DFT results

- clean (110)-oriented RuAl surface, surface Ru atom (bonded to H, 6 Al and 4 Ru, and to C of the adsorbate; 0.1 Å above the adsorbate-free surface's top heavy atom) beside reacted ZnEt2 (split into C2H5Zn (on Ru) and C2H5 (on Ru)), surface coverage 1.00 nm⁻²: PBEsol ΔSCF on r²SCAN+rVV10 geometries (remark: its lab check passed, but had no case like this; other products may be lower) Ru 3d5/2 core-level shift with respect to the substrate line 0.08 eV